In3Ga5P2As6 (Cm, #8), Bi substituting for As (site 2 of 6), 1 out of 18 by hybrid DFT (HSE06) (remark: doubtful: the cell isn't fully relaxed) -> substitution energy E_sub 1.08 eV
MgFeRh4Al2 (P4/mmm, #123), Ga substituting for Al (site 1 of 2), 1 out of 8 by r2SCAN+rVV10 (remark: doubtful: it includes the strain energy of another functional's geometry) -> substitution energy E_sub 0.67 eV
MgCdZn2O4 (Cmmm, #65), F substituting for O (next to 2 Cd, 2 Mg and 2 Zn), 1 out of 16 by r2SCAN+D4 -> substitution energy E_sub 0.18 eV
half-Heusler HfRhAs (F-43m), Sc substituting for Hf, 1 in 8 by DFT (r2SCAN) -> substitution energy E_sub 0.02 eV
cubic indium arsenide (F-43m, #216), Re substituting for In, 1 out of 16 by DFT-PBEsol -> substitution energy E_sub 3.00 eV
Sc4Pt2Zn (R-3m, #166), Zr substituting for Sc (11-fold site), 1 out of 16 by hybrid DFT (HSE06) -> substitution energy E_sub 0.63 eV
ZrV2O7 (Pa-3), Y substituting for Zr, 1 in 4 by DFT (r2SCAN) -> substitution energy E_sub 2.55 eV
HfRhCuAl (F-43m, #216), Nb substituting for Hf, 1 out of 8 by MACE-MPA-0 (machine-learned potential) -> substitution energy E_sub 0.72 eV